Calculated properties

Q: What does PBEsol on rescaled r2SCAN geometries give for the Br interstitial in NZr (space group #225) (Br pushes one N aside and takes its lattice position, Br₂ atmosphere at 1 bar, barring compound formation) (remark: not checked against measurements; the small cell strains the interstitial, raising its energy)?
A: The log10 of the bromine solubility (atoms per host atom) at 100 °C is -125.2, the log10 of the bromine solubility (atoms per host atom) at 400 °C is -71.5 and the log10 of the bromine solubility (atoms per host atom) at 800 °C is -46.5.

Q: What does PBEsol on rescaled r2SCAN geometries give for interstitial Br in MoN (space group Pnma) (Br takes a site of N and pushes that atom out, under 1 bar of Br2, if no compound forms) (remark: not checked against measurements; the defect's cell may have distorted, which slightly raises its energy; the small cell strains the interstitial, raising its energy)?
A: The log10 of the bromine solubility (atoms per host atom) at 100 °C is -112.9, the log10 of the bromine solubility (atoms per host atom) at 400 °C is -64.9 and the log10 of the bromine solubility (atoms per host atom) at 800 °C is -42.6.

Task: estimate the PBEsol on rescaled r2SCAN geometries result for the Br interstitial in Si₃Ti₅ (space group #193) (1 bar Br₂ atmosphere, in the absence of compound formation) (remark: not checked against measurements).
Answer: log10 of the bromine solubility (atoms per host atom) at 800 °C -3.0

Task: estimate the RPBE result for interstitial Br in Co (space group Fm-3m) (ferromagnetic, under 1 bar of Br2, if no compound forms) (remark: not checked against measurements; the small cell strains the interstitial, raising its energy).
Answer: log10 of the bromine solubility (atoms per host atom) at 100 °C -87.1, log10 of the bromine solubility (atoms per host atom) at 400 °C -49.8 and log10 of the bromine solubility (atoms per host atom) at 800 °C -32.3